Simulation summary

Q: What does Stillinger-Weber (force field) give for Zn4TeSSe2 (space group Pm)?
A: The G_Hill is 34.33 GPa, the modulus of elasticity (Hill average) is 90.08 GPa, the maximum phonon frequency at Γ (simulation cell) is 415.4 cm⁻¹, the enthalpy of mixing ΔH_mix from the Pmc21 end members Zn2SSe and Zn2TeSe is 26.02 meV/atom, the isotropic Poisson ratio (VRH) is 0.312 and the longitudinal sound speed in the polycrystalline material is 4.965 km/s.

Q: What does SevenNet-l3i5 (machine-learned potential) give for GaInScYN4 (space group P2/m, no. 10)?
A: The G_Hill is 66.83 GPa, the modulus of elasticity (Hill average) is 179.3 GPa, the maximum phonon frequency at Γ (simulation cell) is 650.2 cm⁻¹, the isotropic Poisson ratio (VRH) is 0.342, the longitudinal sound speed in the polycrystalline material is 6.671 km/s and the transverse wave speed c_T in a polycrystalline solid is 3.272 km/s.

Q: What does PET-MAD-S 1.6 (machine-learned potential) give for ZnHgMg2Te4 (space group R3m, no. 160)?
A: The G_Hill is 14.61 GPa, the modulus of elasticity (Hill average) is 38.90 GPa, the C11 is 61.59 GPa, the C12 is 27.82 GPa, the C13 is 24.60 GPa and the C33 is 69.35 GPa.

Q: What does CHGNet 0.3.0 (machine-learned potential) give for FeSbO4 (space group I41md, no. 109)?
A: The G_Hill is 57.79 GPa, the modulus of elasticity (Hill average) is 151.3 GPa, the C11 is 257.9 GPa, the C12 is 14.61 GPa, the C13 is 97.57 GPa and the C33 is 281.8 GPa.